Computed values

Crystal	Symmetry	System	Method	Remark	Result
adsorbate-free Mo (110) facet	-	surface Mo atom (bonded to H and 10 Mo, and to S of the adsorbate; 0.1 Å above the adsorbate-free surface's top heavy atom) beside the adsorbed product of the step EtSH → SEt* + H* (EtSH dissociates at a bond to H), adsorbate coverage of 0.89 per nm²	r2SCAN on r2SCAN+rVV10 geometries	the product may have lower forms	ground-state Bader charge of Mo 0.34 e; Bader charge on core-ionised Mo, counting the hole's positive charge -0.12 e
molybdenum interstitial in amorphous Ni55W45	-	largest interstitial voids as initial sites, relaxed, arithmetic mean over sites	r2SCAN meta-GGA	a learned potential made the glass	Bader partial charge of molybdenum at rest, not at the saddle point 0.34 e; QTAIM atomic volume of Mo at the equilibrium position 14.4 Å^3; local magnetic moment of Mo in the relaxed position 0.0 μB; minimum interatomic distance to Mo at its resting site 2.50 Å
molybdenum interstitial in amorphous NbN	-	largest interstitial voids as initial sites, relaxed, arithmetic mean over sites	r2SCAN meta-GGA	a learned potential made the glass	Bader partial charge of molybdenum at rest, not at the saddle point 0.89 e; QTAIM atomic volume of Mo at the equilibrium position 13.7 Å^3; local magnetic moment of Mo in the relaxed position 0.0 μB; minimum interatomic distance to Mo at its resting site 2.09 Å
adsorbate-free Ru (0001) facet	-	Mo atom (in Cl4Mo; bonded to 4 Cl, and to Ru of the surface) of the adsorbed product of the step MoCl5 → MoCl4* + Cl*, adsorbate coverage of 0.99 per nm²	r2SCAN on r2SCAN+rVV10 geometries	the product may have lower forms	ground-state Bader charge of Mo 1.33 e; Bader charge on core-ionised Mo, counting the hole's positive charge 0.92 e; ground-state spin moment on the molybdenum atom 1.11 μB; Mo atomic spin moment (core-hole state) 0.00 μB; adsorbate's uptake of Bader electrons in response to core ionisation (overstates the charge transfer) 1.25
one molybdenum atom on an unsupported 1T-SnS2 monolayer with two sulfur vacancies, one on each side, at the closest possible distance	-	where the adatom comes to rest	r2SCAN+rVV10	-	QTAIM charge of Mo 0.89 e; site-projected moment of Mo (Hirshfeld scheme) 1.53 μB; net magnetic moment (spin) 2 μB; d_min(Mo–S) 2.27 Å; d_min(Mo–Sn) 2.62 Å
NiAl (nickel monoaluminide)	Pm-3m, no. 221	Mo on Ni's site at the antiphase boundary on (110), R = 1/2[1-11], after in-plane sliding away from the ideal structure	r2SCAN meta-GGA	-	Bader charge on Mo at the site closest to the fault plane -2.15 e; distance between molybdenum and its closest atom, for Mo on the site nearest the fault plane 2.53 Å; molybdenum Bader net charge away from the fault (bulk-like site) -2.79 e; nearest-neighbor distance of Mo far from the fault 2.539 Å; relaxation volume far from the fault 8.1 Å^3
molybdenum interstitial in amorphous Ta2O5	-	in the +4 charge state, mean over the most stable site of each cell	r2SCAN meta-GGA	a learned potential made the glass	QTAIM charge of Mo 2.37 e; net magnetic moment (spin) 2 μB
Mo adatom on free-standing O-doped 1H-MoS2 monolayer (one upper-face S replaced by O)	-	landing site for approach from below	r2SCAN+rVV10	-	QTAIM charge of Mo 0.92 e; site-projected moment of Mo (Hirshfeld scheme) 2.89 μB; net magnetic moment (spin) 4 μB; d_min(Mo–S) 2.27 Å; shortest Mo-Mo separation 2.82 Å
amorphous SiO2 with 4.1 F per nm²	-	Mo atom (in Cl3MoO; bonded to O and 3 Cl, and to O of the surface) of reacted MoOCl4 (split into Cl3MoO (on O) and Cl (on Si)), coverage 0.69 per nm²	r2SCAN on r2SCAN+rVV10 geometries	one small patch, and a learned potential made the glass; the surface is metastable, as it has a lower form; other products may be lower	ground-state Bader charge of Mo 2.49 e
adsorbate-free W (110) facet	-	Mo atom (bonded to 5 Cl, and to 2 W of the surface) of intact adsorbed MoCl5, adsorbate coverage of 0.88 per nm²	r2SCAN on r2SCAN+rVV10 geometries	may be in another magnetic state; at best metastable, as a reacted form is lower	ground-state Bader charge of Mo 1.13 e; Bader charge on core-ionised Mo, counting the hole's positive charge 0.73 e; adsorbate's uptake of Bader electrons in response to core ionisation (overstates the charge transfer) 1.21
Al2O3 (amorphous, 7.2 surface F per nm²)	-	Mo atom (in F6Mo; bonded to 6 F, and to O of the surface) of reacted MoF6 (turned into F6MoO (with O from the slab, on Al)), adsorbate coverage of 0.90 per nm²	r2SCAN on r2SCAN+rVV10 geometries	one small patch, and a learned potential made the glass; the surface is metastable, as it has a lower form; other products may be lower; less sure, as electrons probably drifted into a level that the hole pulls down	Bader charge on core-ionised Mo, counting the hole's positive charge 2.70 e; adsorbate's uptake of Bader electrons in response to core ionisation (overstates the charge transfer) 0.76
one Mo atom on free-standing pristine monolayer 1H-WSe2, at 6% biaxial tension	-	where the adatom comes to rest	r2SCAN+rVV10	-	QTAIM charge of Mo 0.74 e; d_min(Mo–Se) 2.58 Å; d_min(Mo–W) 2.92 Å